We ran PET-MAD-S 1.6+D3(BJ) (machine-learned potential) on a neutral scandium vacancy defect (Vac_{Sc}) in GaAg2ScS4 (space group I-4, No. 82) (32-atom cell, from the pure elements) and found that its formation enthalpy is 7.6 eV.
When a neutral Co-on-Al antisite (next to 6 Al, 6 Co and 2 Ir) in IrCo4Al5 (space group Cmmm) (40-atom cell, from the pure elements) is calculated with mBEEF (remark: doubtful: it includes the strain energy of another functional's geometry), the formation enthalpy is 1.4 eV.
When a neutral silicon vacancy defect (Va_{Si}) in RhV5Si2 (space group P-4m2, No. 115) (32-atom cell, from the pure elements) is calculated with r²SCAN, the formation enthalpy is 4.3 eV.
When a neutral arsenic vacancy defect (Vac_{As}) (next to 2 B and 2 Ga) in Ga4InBAs6 (space group P-4m2, No. 115) (24-atom cell, from the pure elements) is calculated with PBEsol (remark: doubtful: the cell isn't fully relaxed), the formation enthalpy is 3.0 eV.
When a neutral titanium vacancy defect (Vac_{Ti}) (11-fold site) in Ti5GeSi2 (space group Fmmm, No. 69) (32-atom cell, from the pure elements) is calculated with PBEsol (remark: doubtful: it relaxed to a cell whose proportions differ from the given one's by over 8%), the formation enthalpy is 3.0 eV.
When a neutral hafnium vacancy defect (Vac_{Hf}) in Zr2Hf4CN5 (space group C2/m, No. 12) (36-atom cell, from the pure elements) is calculated with HSE06 (remark: doubtful: it includes the strain energy of another functional's geometry), the formation enthalpy is 2.8 eV.
We ran r2SCAN+SOC on a neutral Hf vacancy (site 2 of 2) in Hf3Rh2CuGaAl2 (space group Cm) (27-atom cell, from the pure elements) (remark: doubtful: it includes the strain energy of another functional's geometry) and found that its formation enthalpy is 3.5 eV.
We ran r2SCAN+D3(BJ) on a neutral sulfur vacancy defect (Vac_{S}) (site 2 of 4) in MoTaS4 (space group R3m, No. 160) (24-atom cell, from the pure elements) and found that its formation enthalpy is 3.1 eV.
When a neutral oxygen vacancy defect (Vac_{O}) (next to 2 Mg and 2 Zn) in Zn2CdMgO4 (space group Pmm2, No. 25) (32-atom cell, from the pure elements) is calculated with PBEsol, the formation enthalpy is 4.7 eV.
When a neutral V vacancy in a sheet of MgV2O2F8 (26-atom cell, from the pure elements) is calculated with SOGGA (remark: doubtful: it includes the strain energy of another functional's geometry), the formation enthalpy is 15.0 eV.
When a neutral Si-on-Ge antisite in Sn2GeSi9 (space group Pmm2) (48-atom cell, from the pure elements) is calculated with r²SCAN, the formation enthalpy is 0.0 eV.
We ran MACE-MPA-0 (machine-learned potential) on neutral hydrogen at an interstitial site (H_{i}) in ScY2N3 (space group Cmc21, No. 36) (36-atom cell, from the pure elements) (remark: doubtful) and found that its formation enthalpy is 0.2 eV.